Q: What does r2SCAN give for ScFe4Ga8 (I4/mmm)?
A: The minimum Fe–Ga interatomic distance is 2.51 Å and the minimum Sc–Ga interatomic distance is 2.84 Å.

Q: What does r2SCAN give for Sr2PdGa5 (Cmcm)?
A: The minimum Pd–Ga interatomic distance is 2.52 Å, the Ga–Ga nearest-neighbor distance is 2.60 Å and the minimum Sr–Ga interatomic distance is 3.19 Å.

Q: What does r2SCAN+rVV10 give for monoclinic C10H4I2 (P2_1/c)?
A: The minimum C–H interatomic distance is 1.08 Å, the C–C nearest-neighbor distance is 1.22 Å and the minimum C–I interatomic distance is 1.98 Å.

Q: What does r2SCAN+rVV10 give for orthorhombic RuBrF3 (Cmmm)?
A: The minimum Ru–F interatomic distance is 1.86 Å and the minimum Ru–Br interatomic distance is 2.45 Å.

Task: estimate the r2SCAN result for monoclinic Dy5S7 (C2/m).
Answer: minimum Dy–S interatomic distance 2.67 Å

Task: estimate the r2SCAN result for tetragonal Y2ScZrO (P4/mmm).
Answer: minimum Sc–O interatomic distance 2.16 Å, minimum Y–O interatomic distance 2.51 Å and minimum Y–Zr interatomic distance 3.31 Å

Task: estimate the r2SCAN result for RhCu2Zn (I-4m2).
Answer: Cu–Cu nearest-neighbor distance 2.56 Å, minimum Rh–Cu interatomic distance 2.56 Å and minimum Rh–Zn interatomic distance 2.56 Å

Q: What does r2SCAN give for MgZn2O3 (Immm)?
A: The minimum Mg–O interatomic distance is 2.10 Å and the minimum Zn–O interatomic distance is 2.12 Å.

Task: estimate the r2SCAN result for tetragonal BaSr4Nb5O15 (P4/mmm).
Answer: minimum Nb–O interatomic distance 2.01 Å, minimum Sr–O interatomic distance 2.82 Å and minimum Ba–O interatomic distance 2.86 Å

Task: estimate the r2SCAN result for Gd2Pd2In (P4/mbm).
Answer: Pd–Pd nearest-neighbor distance 2.79 Å, minimum Gd–Pd interatomic distance 2.86 Å and minimum Pd–In interatomic distance 3.04 Å

Q: What does r2SCAN give for orthorhombic Mg14ZrGa (Amm2)?
A: The minimum Mg–Ga interatomic distance is 3.02 Å, the Mg–Mg nearest-neighbor distance is 3.04 Å and the minimum Zr–Ga interatomic distance is 3.08 Å.

Task: estimate the r2SCAN+rVV10 result for CsGd2CuTeS3 (Cmcm).
Answer: minimum Cu–S interatomic distance 2.34 Å, minimum Gd–S interatomic distance 2.70 Å, minimum Gd–Te interatomic distance 3.14 Å and minimum Cs–S interatomic distance 3.48 Å

Task: estimate the r2SCAN+rVV10 result for C20H10Cl2N2O2 (P-1).
Answer: minimum H–N interatomic distance 1.02 Å, minimum C–H interatomic distance 1.08 Å, minimum C–O interatomic distance 1.24 Å, minimum C–N interatomic distance 1.36 Å, C–C nearest-neighbor distance 1.37 Å and minimum C–Cl interatomic distance 1.74 Å

Task: estimate the r2SCAN result for monoclinic Ag2BiScSe4 (P2/m).
Answer: minimum Sc–Se interatomic distance 2.77 Å, minimum Ag–Se interatomic distance 2.81 Å and minimum Bi–Se interatomic distance 2.91 Å

Q: What does r2SCAN+rVV10 give for HgGaCl (P-1)?
A: The minimum Ga–Cl interatomic distance is 2.49 Å and the minimum Hg–Ga interatomic distance is 2.60 Å.

Task: estimate the r2SCAN result for YIn2CrS6 (R3).
Answer: minimum Cr–S interatomic distance 2.41 Å, minimum In–S interatomic distance 2.55 Å and minimum Y–S interatomic distance 2.69 Å

Task: estimate the r2SCAN result for monoclinic MnNi4Ga (C2/m).
Answer: Ni–Ni nearest-neighbor distance 2.49 Å, minimum Mn–Ni interatomic distance 2.50 Å and minimum Ni–Ga interatomic distance 2.50 Å

Q: What does r2SCAN give for orthorhombic Nb3Ru3Pd2 (Pmmm)?
A: The minimum Nb–Ru interatomic distance is 2.66 Å and the minimum Ru–Pd interatomic distance is 2.76 Å.

Q: What does r2SCAN give for monoclinic Ca2Pt2Ga3Ge (Cm)?
A: The minimum Pt–Ga interatomic distance is 2.59 Å, the minimum Pt–Ge interatomic distance is 2.60 Å and the minimum Ca–Pt interatomic distance is 2.92 Å.

Task: estimate the r2SCAN result for tetragonal La5Cu2Al (I4/mcm).
Answer: Cu–Cu nearest-neighbor distance 2.86 Å, minimum La–Cu interatomic distance 3.05 Å and minimum La–Al interatomic distance 3.32 Å

Q: What does r2SCAN+U give for monoclinic Mn4CrO8 (C2/m)?
A: The minimum Mn–O interatomic distance is 1.91 Å and the minimum Cr–O interatomic distance is 1.98 Å.

Task: estimate the r2SCAN result for tetragonal CuAg12Au3 (P4/mmm).
Answer: Ag–Ag nearest-neighbor distance 2.81 Å, minimum Cu–Ag interatomic distance 2.81 Å and minimum Ag–Au interatomic distance 2.89 Å

Task: estimate the r2SCAN result for rhombohedral LiSnF3 (R3m).
Answer: minimum Li–F interatomic distance 1.92 Å and minimum Sn–F interatomic distance 2.13 Å

Q: What does r2SCAN give for orthorhombic BaPt2Ga2 (Fddd)?
A: The minimum Pt–Ga interatomic distance is 2.46 Å and the minimum Ba–Pt interatomic distance is 3.30 Å.